Computed values

H loss from cyclo[C(C)CHCHCHCH]* to the surface, giving cyclo[C(C)CCHCHCH]* + H*, on Rh(111) by rev-vdW-DF2 -> r(C···H) of the scissile bond in the transition structure 1.63 Å, ν_imag of the transition state (magnitude, slab frozen) 787 1/cm, net QTAIM charge on the adsorbate in the transition state -0.49 e, zero-point energy correction to the forward activation energy -0.16 eV
C₂H₅* dissociation to CH₃CH* + H* at the (211) surface of iridium by rev-vdW-DF2 -> r(C···H) of the scissile bond in the transition structure 1.54 Å, ν_imag of the transition state (magnitude, slab frozen) 730 1/cm, net QTAIM charge on the adsorbate in the transition state -0.11 e, zero-point energy correction to the forward activation energy -0.09 eV
reaction tmm* → CH2C(CH)CH2* + H* on Mo(111), tmm: trimethylenemethane by rev-vdW-DF2 -> r(C···H) of the scissile bond in the transition structure 1.82 Å, ν_imag of the transition state (magnitude, slab frozen) 614 1/cm, net QTAIM charge on the adsorbate in the transition state -1.37 e, zero-point energy correction to the forward activation energy -0.16 eV
the reaction (Cp)* → cyclo[CCHCHCHCH]* + H* on Ru(10-11) by rev-vdW-DF2 -> r(C···H) of the scissile bond in the transition structure 1.65 Å, ν_imag of the transition state (magnitude, slab frozen) 884 1/cm, net QTAIM charge on the adsorbate in the transition state -0.65 e, zero-point energy correction to the forward activation energy -0.15 eV